Calculated properties

| Crystal | System | Functional | Remark | Result |
|---|---|---|---|---|
| (101) surface of α-cristobalite SiO2 with 4.9 Q³ silanols/nm² | band of the O-H stretch of hydrogen-bonded OH bonded to Si (the 4th highest in wavenumber of 4 such; one mode per cell) at the reacting site before the step Si-O-H* + HfCl4 → Si-O-HfCl3* + HCl (earlier: SiCl4 binds at O-H and loses Cl as HCl, then H2O replaces the grafted group's Cl with OH, releasing HCl (three times)), computational cell 1.6 nm² in area | rev-vdW-DF2 | - | mean length of the bonds involved in the stretch 0.993 Å |
| clean (2 × 1) Si(001) surface | band of the Si-H stretch of SiH bonded to three Si (one mode per cell) at the reacting site after the step SiH3Cl(g) → SiH2Cl* + H* (at neighbouring atoms of two dimers in one row (bare Si and bare Ge)), computational cell 2.4 nm² in area | rev-vdW-DF2 | the product may have lower forms | mean length of the bonds involved in the stretch 1.507 Å |
| clean (110) surface of molybdenum | band of the symmetric C-H stretch of CH3 bonded to N (one mode per cell) at the reacting site after the step SiMe3(NMe2) → SiMe3* + NMe2*, computational cell 1.1 nm² in area | rev-vdW-DF2 | the product may have lower forms | mean length of the bonds involved in the stretch 1.112 Å |
| β-Si3N4(0001) with 6.0 NH2 and 6.0 NH per nm² | band of the N-H stretch of weakly hydrogen-bonded NH bonded to two Si (2 modes per cell) at the reacting site before the step Ru(dmbd)(CO)3 → Ru(dmbd)(CO)2* + CO (dmbd = 2,3-dimethylbutadiene), 1.5 nm² cell | GGA-PBEsol | - | mean length of the bonds involved in the stretch 1.040 Å |
| Ru(0001) with 0.25 ML of O in hcp hollows, (2×2) | band of the Ru-O stretch of O bonded to Mo and Ru (one mode per cell) at the reacting site after the step MoO2Cl2 → MoO2Cl* + Cl*, computational cell 1.0 nm² in area | r2SCAN+rVV10 | the product may have lower forms | mean length of the bonds involved in the stretch 2.136 Å; Cartesian spring constant between the bonded atoms along the internuclear axis 3.5 eV/Å² |
| clean (111) surface of iridium | band of the symmetric Ir-C stretch of CH bonded to two C and Ir (one mode per cell) at the reacting site before the step C5H5* + H* → CpH (earlier: CpH dissociates at a bond to H), computational cell 1.0 nm² in area | r2SCAN+rVV10 | - | mean length of the bonds involved in the stretch 2.200 Å; Cartesian spring constant between the bonded atoms along the internuclear axis 3.8 eV/Å²; band composition (share of the assigned motion) 60 % |
| a-InGaZnO4 with 6.9 surface OH sites per nm² | band of the W-F stretch of F bonded to W (the 2nd highest in wavenumber of 3 such; one mode per cell) at the reacting site before the step O-WF5* + H2O → O-WF4(OH)* + HF (earlier: WF6 binds at O-H and loses F as HF), computational cell 1.2 nm² in area | rev-vdW-DF2 | one small patch, and a learned potential made the glass | mean length of the bonds involved in the stretch 1.915 Å |
| hydroxylated monoclinic HfO2(-111), with 2.3 terminal OH and 2.3 bridging OH per nm² | band of the C-H stretch of CH3 bonded to Al and Hf (the lower in wavenumber of 2 such; one mode per cell) at the reacting site after the step O-H* + AlMe3 → O-AlMe2* + CH4, 1.3 nm² cell | GGA-PBEsol | the product may have lower forms | mean length of the bonds involved in the stretch 1.114 Å |
| AlN(10-10), clean surface | band of the C-H stretch of CH3 bonded to N (the 3rd highest in wavenumber of 6 such; one mode per cell) at the reacting site after the step Hf(NMe2)4 → Hf(NMe2)3* + NMe2*, computational cell 0.9 nm² in area | GGA-PBEsol | the product may have lower forms | mean length of the bonds involved in the stretch 1.103 Å |